| crystal | space group | functional | distance to the next valence band of its spin [eV] |
|---|---|---|---|
| Rb2AuPuO6 | I4/mmm | r2SCAN meta-GGA | 0.09 |
| trigonal PbNiTeO6 | P-31c, no. 163 | r²SCAN+U | 0.05 |
| KCeF4 | Pnma | r²SCAN+U | 0.00 |
| monoclinic Ca2PbCoCl8 | P2/m, no. 10 | r²SCAN+U+rVV10 | 0.16 |